Computed values

The band of the scissor of CH2 bonded to C and Ru (mixed with the antisymmetric deformation of CH3 bonded to C; 2 modes per cell) at the reacting site after the step Ru(dmbd)(CO)3 → Ru(dmbd)(CO)2* + CO (dmbd = 2,3-dimethylbutadiene) on (0001) face of beta-Si3N4 carrying 6.0 NH2 sites and 6.0 NH sites per nm² (computational cell 1.5 nm² in area) was studied in rev-vdW-DF2 (remark: such values missed their lab check in r2SCAN+rVV10; the product may have lower forms), where its harmonic wavenumber (intensity-weighted mean) equals 1445 cm-1.
Cl_i migration in niobium trialuminide (NbAl3) (I4/mmm, No. 139) (highest-energy transition state of 3D migration, Cl with 3 Al and 2 Nb neighbors, host Al off-site) was studied in r2SCAN (remark: rough, from a coarse k-mesh), where its relaxation volume equals 29.7 Å³.
Within optB86b-vdW on r2SCAN geometries, Hf-site Fe in hafnium diboride (HfB2) (P6/mmm, No. 191) (remark: not checked against measurements; may not be converged with the cell's size) is found to have a solution energy (against bulk Fe and bulk Hf) of 3.90 eV.
SiH3N(CH3)2* → SiH2N(CH3)2* + H* on Si-terminated NbSi2(10-12) with 13.7 Si/nm² preadsorbed (slab area 1.53 × 10⁻¹⁴ cm² per cell) was studied in harmonic transition-state theory on rev-vdW-DF2 (remark: this method missed its lab check on clean surfaces' barriers; the layer has a lower arrangement that the search missed; the barrier may be too high, as the path starts above the reactants' lowest state; may be too fast, as any rise to the separated fragments isn't counted), where its log10 of the reaction probability per collision from the gas (300 °C) equals -4.5.